Calculated properties

orthorhombic LaNiC2(100) slab (Amm2), no spin by DFT-PBEsol => work function 2.3 eV
orthorhombic VW2B4(015) slab (Immm) by DFT-r2SCAN => work function 4.7 eV
AlTa3N4 (P63/mmc), (10-10) surface by DFT-r2SCAN => work function 4.3 eV
hexagonal TaWSi4(10-12) slab (P6422) by DFT-r2SCAN => work function 4.6 eV
Zr8C2N (C2/m), (100) surface by r²SCAN+rVV10 => work function 3.6 eV
HfZr4Ge3 (I4/mcm), (111) surface by DFT-r2SCAN => work function 4.0 eV
orthorhombic Sc2HfGe3(103) slab (Cmcm) by DFT-r2SCAN => work function 4.1 eV
orthorhombic Sm4Re3Al5(110) slab (C2221) by DFT-PBEsol => work function 3.3 eV
tetragonal La5Si3(112) slab (I4/mcm) by DFT-r2SCAN => work function 2.5 eV
orthorhombic Cs2CdZnBi2(101) slab (Ibam) by r²SCAN+rVV10 => work function 2.7 eV
orthorhombic MgGaAl(100) slab (Pnma) by DFT-r2SCAN => work function 3.5 eV
orthorhombic Cu2NiIn(021) slab (Cmcm), no spin by DFT-r2SCAN => work function 4.4 eV
cubic La4Ge3(100) slab (I-43d) by r²SCAN+rVV10 => work function 2.1 eV
CaYAl (P63/mmc), (100) surface by DFT-r2SCAN => work function 2.5 eV
SrPb2Bi (P4/mmm), (111) surface by r²SCAN+rVV10 => work function 3.4 eV
tetragonal Fe3Al2Si3(001) slab (P-4n2) by DFT-r2SCAN => work function 4.6 eV
rhombohedral LaC9(001) slab (R-3m) by r²SCAN+D4 => work function 3.7 eV
orthorhombic ZrMnAl(010) slab (Cmcm) by DFT-r2SCAN => work function 3.9 eV
monoclinic Nb3Si5As(100) slab (C2) by r²SCAN+rVV10 => work function 4.3 eV
cubic Laves phase ZrZn2(211) slab by DFT-r2SCAN => work function 4.0 eV
La2Pt2O7 (Fd-3m), (211) surface by DFT-PBEsol => work function 4.7 eV
orthorhombic Pt2CuB(130) slab (Immm) by DFT-r2SCAN => work function 5.3 eV
orthorhombic CaCuAl(100) slab (Imma) by DFT-r2SCAN => work function 3.4 eV
rhombohedral ScTi2Mo2Ru2(11-20) slab (R-3m) by DFT-r2SCAN => work function 4.3 eV